{"formula": "Dy3Cu3Sb4", "sg": "I-43d, No. 220", "xc": "DFT (r2SCAN)", "ΔEf [eV atom⁻¹]": -0.84}
{"formula": "Y3SnSe2", "sg": "C2/c", "xc": "DFT (r2SCAN)", "energy width of the hyperbolic regime [eV]": 0.00, "chroma C*": 2, "lightness index L*": 66, "a* (CIE 1976 L*a*b*)": -1, "CIELAB b*": -1, "lowest principal plasma energy [eV]": 3.64}
{"formula": "ZrI2", "sg": "P63/mmc", "xc": "a learned potential, harmonic, on a structure that the potential relaxed and DFT didn't", "lowest zone-center optical phonon frequency (MLIP, imaginary shown as negative) [cm⁻¹]": 18, "highest Γ-point phonon frequency without LO-TO splitting (machine-learning potential) [cm⁻¹]": 242, "MLIP-predicted frequency of the softest cell-doubling mode (negative for an unstable mode) [cm⁻¹]": 12, "largest imaginary phonon frequency from a machine-learning potential (given as negative, 0 if none) [cm⁻¹]": 0, "MLIP maximum phonon frequency [cm⁻¹]": 242, "average phonon frequency from a machine-learning interatomic potential [cm⁻¹]": 135}
{"formula": "Sc2Zr3Te6", "sg": "P-31m", "case": "(11-21) surface", "xc": "r2SCAN+rVV10", "electron work function [eV]": 3.43}